DFT results

compound; space group; system; functional; remark; result
tetragonal Ta6Mo; I4/mmm; -; WC; -; electronic DOS in a window of about ±0.2 eV centered on the Fermi energy 1.161 states/eV per atom
tetragonal Co2PtNiN; P4/mmm; at a pressure of 10 GPa; DFT-PBEsol; -; "electronic DOS in a window of about ±0.2 eV centered on the Fermi energy 1.161 states/eV per atom; spin polarization P close to the Fermi level -49.25 %; G_Hill 120.2 GPa; modulus of elasticity (Hill average) 318.7 GPa; C11 510.7 GPa; C12 202.1 GPa"
Al2B3As3Sb2; Imm2; +2% uniaxial strain along [010]; DFT-HSE06; -; electronic DOS in a window of about ±0.2 eV centered on the Fermi energy 0.033 states/eV per atom
rhombohedral Ta2GaSe2; R-3m; +0.75% (0001) biaxial strain; DFT (LDA); -; electronic DOS in a window of about ±0.2 eV centered on the Fermi energy 0.448 states/eV per atom
monoclinic VSnS3Se; Pm; same cell size and shape as TaSnS3Se; rev-vdW-DF2; -; "electronic DOS in a window of about ±0.2 eV centered on the Fermi energy 0.426 states/eV per atom; spin polarization P close to the Fermi level 30.08 %; largest single-site spin moment (m_max) 0.542 μB"
orthorhombic TiTaCu5Pt; Pmm2; -2.4% (001) biaxial strain; DFT-PBEsol; -; "electronic DOS in a window of about ±0.2 eV centered on the Fermi energy 0.653 states/eV per atom; strain energy per atom 12.68 meV atom⁻¹; mean in-plane stress (negative in compression) -6.588 GPa"
tetragonal La2Ru4GeSb3; P-4m2; same cell size and shape as La2Ni4GeSb3; DFT-r2SCAN; doubtful; electronic DOS in a window of about ±0.2 eV centered on the Fermi energy 0.610 states/eV per atom
tetragonal CdHgBeTe3; I4mm; at a pressure of 1 GPa; BLYP; -; electronic DOS in a window of about ±0.2 eV centered on the Fermi energy 0.400 states/eV per atom
TiNi3; Pmmn; at 10 GPa; DFT (LDA); doubtful: the average over energy may be far from the value at the Fermi level itself, and can even change the other way; electronic DOS in a window of about ±0.2 eV centered on the Fermi energy 0.461 states/eV per atom
orthorhombic Hf2Ti2Mn3Ir; Pmmm; -0.8% (100) biaxial strain; DFT-PBEsol; -; "electronic DOS in a window of about ±0.2 eV centered on the Fermi energy 0.799 states/eV per atom; spin polarization P close to the Fermi level -37.01 %; largest single-site spin moment (m_max) 0.547 μB; strain energy per atom 2.068 meV atom⁻¹; mean in-plane stress (negative in compression) -2.921 GPa"
rhombohedral IrSe2; R-3m; -; MN12-L; doubtful: the average over energy may be far from the value at the Fermi level itself, and can even change the other way; electronic DOS in a window of about ±0.2 eV centered on the Fermi energy 0.909 states/eV per atom
monoclinic SrCaN4; C2; at a pressure of 4 GPa; DFT-HSE06; -; electronic DOS in a window of about ±0.2 eV centered on the Fermi energy 0.376 states/eV per atom
hexagonal Pd2Au3CoIn3; P-62m; at a pressure of 5 GPa; DFT (LDA); -; "electronic DOS in a window of about ±0.2 eV centered on the Fermi energy 0.538 states/eV per atom; spin polarization P close to the Fermi level -36.13 %; largest single-site spin moment (m_max) 1.438 μB"
cubic NbPt2Al; Fm-3m; -; DFT-r2SCAN; -; "electronic DOS in a window of about ±0.2 eV centered on the Fermi energy 0.698 states/eV per atom; ⟨v_F⟩ 4.808 10⁵ m/s"
Li2AgIn; F-43m; -; DFT (LDA); -; "electronic DOS in a window of about ±0.2 eV centered on the Fermi energy 0.327 states/eV per atom; ⟨v_F⟩ 10.20 10⁵ m/s"
Sn3Te4; C2/m; at 4.5 GPa; TM; -; electronic DOS in a window of about ±0.2 eV centered on the Fermi energy 0.301 states/eV per atom
hexagonal Ni3AuSn2; P6/mmm; -; DFT-HSE06; doubtful; electronic DOS in a window of about ±0.2 eV centered on the Fermi energy 0.342 states/eV per atom
cubic CuSn3; Pm-3m; same cell size and shape as CuIn3; SCAN; doubtful; "electronic DOS in a window of about ±0.2 eV centered on the Fermi energy 0.316 states/eV per atom; ⟨v_F⟩ 10.09 10⁵ m/s"
rhombohedral Ti2Mo5; R-3m; -; DFT (LDA); -; electronic DOS in a window of about ±0.2 eV centered on the Fermi energy 0.766 states/eV per atom
tetragonal La2Pt3ZnSn4; P-4m2; -; DFT-PBEsol; -; electronic DOS in a window of about ±0.2 eV centered on the Fermi energy 0.393 states/eV per atom
rhombohedral BaCu4P2; R-3m; -; DFT-r2SCAN; -; electronic DOS in a window of about ±0.2 eV centered on the Fermi energy 0.227 states/eV per atom
monoclinic IrGa2; C2/m; -; DFT-PBEsol; -; electronic DOS in a window of about ±0.2 eV centered on the Fermi energy 0.253 states/eV per atom
IrNiCu2; C2/m; +1% biaxial strain in the (100) plane; DFT-r2SCAN; -; "electronic DOS in a window of about ±0.2 eV centered on the Fermi energy 0.946 states/eV per atom; ⟨v_F⟩ 2.928 10⁵ m/s; strain energy per atom 3.454 meV atom⁻¹; mean in-plane stress (negative in compression) 4.398 GPa"
trigonal PdPt2NiGe2; P3m1; -; DFT-HSE06; -; electronic DOS in a window of about ±0.2 eV centered on the Fermi energy 0.251 states/eV per atom